{"compound": "Pt2Ni3", "space_group": "I4/mmm", "system": "(110) surface, 3.8 Å film", "method": "HSE06", "remark": "doubtful: the cells may be in different spin or electronic states, so their differences needn't come from the stated change", "net magnetic moment μ [μB/atom]": 0.8}
{"compound": "Ba2CuP2O8", "system": "(001) film, thickness ≈ 13 Å, S substituted for the outermost O", "method": "HSE06", "net magnetic moment μ [μB/atom]": 0.1}
{"compound": "Ti3Ga2", "space_group": "#12", "method": "N12", "net magnetic moment μ [μB/atom]": 0.0}
{"compound": "CrGa2Sb2", "space_group": "#72", "system": "(010) surface, 11.7 Å thick film", "method": "r2SCAN", "net magnetic moment μ [μB/atom]": 0.4}
{"compound": "ErSeO3Cl", "space_group": "Pnma", "system": "(010) surface, 10.4 Å film", "method": "HSEsol", "net magnetic moment μ [μB/atom]": 0.5}
{"compound": "Nb8Mn5Fe3", "space_group": "Pm-3m", "method": "mBEEF", "net magnetic moment μ [μB/atom]": 0.2}
{"compound": "CrCl3 (chromium(III) chloride)", "system": "sheet", "method": "PBEsol", "net magnetic moment μ [μB/atom]": 0.8}
{"compound": "NpS2", "space_group": "#129", "method": "r2SCAN-L", "net magnetic moment μ [μB/atom]": 1.2}
{"compound": "Mn2Ga2Sn", "space_group": "#164", "method": "r2SCAN", "net magnetic moment μ [μB/atom]": 1.2}
{"compound": "LaMnIn5", "space_group": "#123", "method": "rMS-RPBEl", "net magnetic moment μ [μB/atom]": 0.4}
{"compound": "NaLi3Mn2Br4Cl4", "space_group": "#6", "method": "LDA", "net magnetic moment μ [μB/atom]": 0.7}
{"compound": "CoPt2Cu2", "space_group": "#166", "method": "PBEsol", "net magnetic moment μ [μB/atom]": 0.4}